Calculated properties

## monoclinic HfO2 in P21/c, Sn on Hf's site next to a vacancy of O, on the O site with 3 Hf neighbours at a mean 2.08 Å, net spin 0 μB at charge +2 and 1 μB at charge +1, in a metastable form at charge +1
DD-r²SCAN + one-dimensional multiphonon theory with HSE06 coupling results
remark: one charge is never the lowest (negative U); from an extrapolated curve; near or past the s-wave limit, so it only shows fast capture; such values missed their lab check badly, and real capture can be far faster
direct multiphonon capture cross-section at 300 K (electron capture at charge +2): 2.4e-16 cm²

## hydroxylated α-cristobalite SiO2(101) (single silanols, 4.9 OH/nm²), C atom (in C10H11HfO; bonded to H, 2 C and Hf; one of 10 alike) of the adsorbed product of the step O-Hf(C5H5)2Cl* + H2O → O-Hf(C5H5)2(OH)* + HCl (earlier: HfCp2Cl2 binds at O-H and loses Cl as HCl), coverage 0.61 per nm²
r²SCAN+rVV10 results
remark: the product may have lower forms
bond length C-H: 1.08 Å
shortest bond length C-C: 1.41 Å
longest bond length C-C: 1.42 Å
bond length C-Hf: 2.52 Å
height above the adsorbate-free surface's top heavy atom: 1.6 Å

## isolated neutral Ne–Tl atom pair, lowest electronic state found
scalar-relativistic r²SCAN results
highest occupied orbital energy (1.2 Å apart): -3.23 eV
highest occupied orbital energy (1.3 Å apart): -2.96 eV
highest occupied orbital energy (1.4 Å apart): -2.81 eV
highest occupied orbital energy (1.5 Å apart): -2.73 eV
highest occupied orbital energy (1.6 Å apart): -2.69 eV
highest occupied orbital energy (1.8 Å apart): -2.68 eV

## bond-breaking step that turns adsorbed SiHF2 into adsorbed SiF2 plus hydrogen adatom on Co/Si-terminated CoSi2(110)
harmonic transition-state theory on optB88-vdW//rev-vdW-DF2 results
remark: the same calculation in rev-vdW-DF2 missed its lab check on barriers
log10 of the forward rate constant in s⁻¹ (200 °C): 12.3
log10 of the forward rate constant in s⁻¹ (300 °C): 12.5
log10 of the forward rate constant in s⁻¹ (400 °C): 12.7
log10 of the backward rate constant in s⁻¹ (300 °C, per site at unit coverages): 12.6

## Ag_6 cluster on graphene, lowest form found, unreacted with the surface
r²SCAN+rVV10 results
remark: this method missed its lab check; the program warned about an electronic state
energy to detach one atom as an isolated adatom: 2.36 eV

## amorphous In-Ga-Zn oxide (In:Ga:Zn = 5:1:3), In atom (bonded to 6 O; 3.24 Å from the defect) at an O vacancy holding one H (charge +1; as H on metal; the missing O was bonded to 3 In and 1 Ga; nearest metals Ga at 1.8 Å, In at 2.2 Å, In at 2.3 Å, In at 2.3 Å and In at 3.4 Å)
HSE06 on r²SCAN geometries results
remark: such values missed their lab check, which had only other elements; a learned potential made the glass
quadrupole coupling C_Q of ¹¹⁵In: 265 MHz

## the gas-phase dissociative electron attachment e⁻ + SeMeCl → SeCl + CH3⁻
CCSD(T)//ωB97X-D3(BJ) results
remark: not checked against measurements
thermochemical threshold energy at 0 K: 2.54 eV

## gas-phase reaction WF6 + Si(OCH3)(OSiH3)3 → W(OSi(OSiH3)3)F5 + CH3F, second reactant: a molecular model of a methoxy group; surface modeled: silica
transition-state theory with Eckart tunneling on r²SCAN-D4//ωB97X-D3(BJ) results
remark: not checked against measurements
log10 of the rate constant in cm³ molecule⁻¹ s⁻¹ (100 °C, high-pressure limit): -45.2
log10 of the rate constant in cm³ molecule⁻¹ s⁻¹ (200 °C, high-pressure limit): -39.0
log10 of the rate constant in cm³ molecule⁻¹ s⁻¹ (300 °C, high-pressure limit): -34.9
log10 of the rate constant in cm³ molecule⁻¹ s⁻¹ (400 °C, high-pressure limit): -32.0

## NH2/NH-terminated β-Si3N4(0001) (6.0 NH2/nm², 6.0 NH/nm²), etch step (*N)ZrF3 + HF(g) → *NH + ZrF4(g) (HF breaking the last Zr-N back bond; once the site has reacted with 2 HF; Zr in place of the reacting Si atom; the site also has a dative bond to *NH2), 1.50 nm² cell
HSE06-D3(BJ)//r²SCAN+rVV10 results
remark: r2SCAN+rVV10 missed its lab check on barriers
transition-state energy (relative to the separated reactants): 0.38 eV
reverse barrier (from the adsorbed products): 1.79 eV
overall barrier (largest rise from any state to a later one, desorption included): 1.92 eV

## gaseous trimethyl(pyrrolidino)silane (SiMe3(NC4H8)), C atom (bonded to 2 H and 2 C; one of 2 alike), isolated molecule
RPBE ΔSCF on r²SCAN+rVV10 geometries results
core-level C 1s binding energy (from the vacuum level, calibrated to one measured line): 290.35 eV
core-level C 1s binding-energy shift (relative to C bonded to 4 H in gaseous CH4): -0.49 eV

## homogeneous gas-phase protolytic reaction between Al(CH3)3 and N2H4 producing Al(NH2NH)(CH3)2 and CH4
transition-state theory with Eckart tunneling on ωB97M-V//ωB97X-D3(BJ) results
remark: this method missed its lab check on rates
log10 of the rate constant in cm³ molecule⁻¹ s⁻¹ (100 °C, high-pressure limit): -16.6
log10 of the rate constant in cm³ molecule⁻¹ s⁻¹ (200 °C, high-pressure limit): -16.0
log10 of the rate constant in cm³ molecule⁻¹ s⁻¹ (300 °C, high-pressure limit): -15.6
log10 of the rate constant in cm³ molecule⁻¹ s⁻¹ (400 °C, high-pressure limit): -15.3

## LiCaPb in P-6m2, no. 187, r2SCAN structure
r²SCAN results
product ρλ of resistivity and mean free path (constant mean free path, along a): 33.7 ×10⁻¹⁶ Ω m²
product ρλ of resistivity and mean free path (constant mean free path, along c): 37.6 ×10⁻¹⁶ Ω m²
product ρλ of resistivity and mean free path (constant mean free path, from the conductivity's mean over directions): 34.9 ×10⁻¹⁶ Ω m²

## amorphous In-Ga oxide (In:Ga = 3:1), In atom (bonded to 5 O; to 6 O without the defect; 3.99 Å from the defect) at an O vacancy holding one H (charge +1; as H on metal; the missing O was bonded to 1 In and 2 Ga; nearest metals Ga at 1.7 Å, In at 2.2 Å, Ga at 2.4 Å, Ga at 2.7 Å and Ga at 3.5 Å)
LAK on r²SCAN geometries results
remark: such values missed their lab check, which had only other elements; a learned potential made the glass
quadrupole coupling C_Q of ¹¹⁵In: 201 MHz

## an isolated pair of neutral Sb and La atoms, lowest electronic state found, relative to the separate atoms
scalar-relativistic r²SCAN results
remark: not checked against measurements; r2SCAN's free La atom has a configuration that isn't the lowest in CCSD(T)
interaction energy (2 Å apart): 5.482 eV
interaction energy (2.2 Å apart): 0.460 eV
interaction energy (2.4 Å apart): -1.964 eV
interaction energy (2.6 Å apart): -2.836 eV

## amorphous HfO2/amorphous SiO2 heterostructure, Si atom (bonded to 4 O at 1.58 to 1.77 Å; 2.4 Å from the defect's centre; 5.3 Å into the amorphous SiO2 from the interface) at interstitial H (charge +1; 5.7 Å into the amorphous SiO2 from the interface) in a stack
r²SCAN ΔSCF on HSE06 geometries results
remark: atoms' shifts narrowly missed their lab check; one small model of the interface; the frozen core made Si's shifts 12% too large in test molecules
core-level Si 2p binding-energy shift (relative to the mean line inside the amorphous SiO2 without the defect): 1.68 eV

## reaction C6H6* → CHCHCHCHCHCH* on W(110)
harmonic transition-state theory on rev-vdW-DF2 results
remark: this method missed its lab check on barriers
log10 of the forward rate constant in s⁻¹ (200 °C): 3.1
log10 of the forward rate constant in s⁻¹ (300 °C): 4.8
log10 of the forward rate constant in s⁻¹ (400 °C): 6.0
log10 of the backward rate constant in s⁻¹ (300 °C): 0.0
log10 of the reaction probability per collision from the gas (300 °C): 0.0

## CH3CHC(O)CHCCC adsorbed on Ir(211)
rev-vdW-DF2 results
shortest bond from adsorbate C to surface Ir: 1.95 Å
shortest bond from adsorbate O to surface Ir: 2.03 Å
longest C-C bond length within the adsorbate: 1.51 Å
C-O bond length within the adsorbate: 1.35 Å

## electron-induced heterolysis SiH2(NH2) → SiH2⁺ + NH2⁻ in the gas phase
r²SCAN-D4//ωB97X-D3(BJ) results
remark: not checked against measurements
thermochemical threshold energy at 0 K: 11.98 eV

## gas-phase ligand-exchange intermediate (reactants MoCl5 + BH3, products MoHCl4 + BH2Cl), doublet, with both the old and the new bonds
ωB97X-D3(BJ) results
Mo-Cl distance (bond that the reaction breaks): 2.52 Å
Mo-Cl Mayer bond order (bond that the reaction breaks): 0.55
B-H distance (bond that the reaction breaks): 1.34 Å
B-H Mayer bond order (bond that the reaction breaks): 0.43
Mo-H distance (bond that the reaction forms): 1.80 Å
Mo-H Mayer bond order (bond that the reaction forms): 0.50

## bare Co(0001), ordered monolayer of the carboxylic acid C7H6O2 (R-COOH → RCOO* + ½ H2, R = phenyl), 4.76 molecules per nm², 2 per cell
BEEF-vdW on rev-vdW-DF2 geometries results
remark: this kind of calculation missed its lab check; such changes were mostly too negative
change in work function on coating: -1.62 eV

## a-InGaZnO4 at a low density of 5.53 g/cm³, O atom (bonded to 2 In and 2 Zn; 3.37 Å from the defect) at an O vacancy (charge +2; the missing O was bonded to 3 In and 1 Ga; nearest metals In at 1.7 Å, Ga at 2.5 Å, In at 2.5 Å, In at 2.6 Å and Zn at 3.0 Å)
HSE06 on r²SCAN geometries results
remark: such values missed their lab check; a learned potential made the glass; includes a lasting rearrangement of the glass; the sign means little, as η is near 1
quadrupole coupling C_Q of ¹⁷O: -2.42 MHz

## oxygen vacancy in amorphous gallium–zinc oxide (Ga:Zn atomic ratio 1:2), 156-atom sample no. 6, Fermi level at the conduction band minimum, against ½O2
r²SCAN results
remark: a learned potential made the glass; not checked against measurements; corrected for the glass's own relaxation
formation energy at the most stable site (charge 0): 2.96 eV

## amorphous In-Ga-Zn oxide (In:Ga:Zn = 1:1:4), Zn atom (with a share of the trapped electrons; neighbours O at 1.96, 2.09 and 2.19 Å; nearest metal Ga at 2.57 Å; 1.72 Å from the defect) at an O vacancy (charge 0; the missing O was bonded to 1 In, 1 Ga and 2 Zn; nearest metals Ga at 1.6 Å, Zn at 1.7 Å, In at 2.4 Å, Zn at 2.6 Å and Zn at 3.3 Å)
LAK ΔSCF on r²SCAN geometries results
remark: not checked against measurements; a learned potential made the glass
core-level Zn 2p binding-energy shift (relative to its element's mean in the defect-free film): 0.38 eV

## adsorbate-free Ru(0001), band of the antisymmetric Ru-O stretch of O bonded to three Ru (2 modes per cell) at the reacting site after the step MoO2Cl2 → MoOCl2* + O*, 1.0 nm² cell
r²SCAN+rVV10 results
remark: not checked against measurements; the product may have lower forms
infrared intensity (per cell, field normal to the surface): 0.0 km/mol

## OH on F-precovered Mo(110) (7.1 F/nm²), 1.12 nm² cell
r²SCAN+rVV10//rev-vdW-DF2 results
remark: the same calculation in rev-vdW-DF2 missed its lab check on clean surfaces
formation energy (against H2O(g) and H2(g)): -1.43 eV
change in adsorption energy from the clean surface (positive if weaker): 0.13 eV

## monoclinic (P21/c) HfO2 with Al on 6.25% of the cation sites and Ta on 6.25% of the cation sites, stress-free, one quasi-random Hf28Al2Ta2O64 cell
r²SCAN+rVV10 results
remark: not checked against measurements
mean optical permittivity: 4.58

## AlN in P6_3mc, no. 186, ordered alloy formed by replacing 1 out of every 8 Al atoms with Mn, wurtzite structure, neutral Al7MnN8 cell of symmetry P3m1, in tension along [0001], other stresses relaxed
HSE06 on r²SCAN geometries results
remark: not checked against measurements; earlier instabilities weren't tested
ideal tensile strength (estimated at r2SCAN's peak strain): 39.0 GPa

## hexagonal TaSi2
r²SCAN + Boltzmann transport with electron-phonon scattering results
remark: this method missed its lab check
phonon-limited resistivity at 295 K (along a): 37.5 μΩ cm
phonon-limited resistivity at 295 K (along c): 20.5 μΩ cm
phonon-limited resistivity at 295 K (from the conductivity's mean over directions): 29.4 μΩ cm
electron mean free path at 295 K, as ρλ over the phonon-limited resistivity: 6.76 nm

## monoclinic Ga2O3, point defect Ti_Ga, in its lowest form at each charge
r²SCAN results
remark: not checked against measurements
relaxation volume (charge 0): 3.6 Å³

## the reaction Al(C2H5)3Br* → Al(C2H5)3* + Br* on Al-terminated Al3Ta(110)
harmonic transition-state theory on r²SCAN+rVV10//rev-vdW-DF2 results
remark: the same calculation in rev-vdW-DF2 missed its lab check on barriers; the barrier may be too low, as DFT didn't follow the whole path
log10 of the forward rate constant in s⁻¹ (200 °C): 8.0
log10 of the forward rate constant in s⁻¹ (300 °C): 8.9
log10 of the forward rate constant in s⁻¹ (400 °C): 9.5
log10 of the backward rate constant in s⁻¹ (300 °C, per site at unit coverages): 5.3

## natively oxidised molybdenum (modelled by amorphous MoO3 with 4.1 OH per square nanometre) against amorphous SiO2 with 4.1 OH per square nanometre, initial uptake of (cyclopentadienyl)tris(dimethylamido)hafnium with no inhibitor, precursor at 10 Pa
transition-state theory on optB88-vdW//r²SCAN+rVV10 (no better than guessing on published processes) results
remark: r2SCAN+rVV10 missed its lab check on sticking probabilities; first steps on ideal surfaces, not a film's selectivity; one patch of a glass that a learned potential made; the slab has a lower form; this approach missed its lab check on selectivity; uptake on oxidised Mo may be too high
log10 of the uptake rate on oxidised Mo over that on SiO2 (150 °C): 0.0
log10 of the uptake rate on oxidised Mo over that on SiO2 (250 °C): 0.0
log10 of the uptake rate on oxidised Mo over that on SiO2 (350 °C): 0.0

## gaseous WOCl4, from the crystal with space group I4, 1 formula unit per primitive cell
rev-vdW-DF2 results
dipole moment: 0.76 D
lowest harmonic wavenumber: 41 cm-1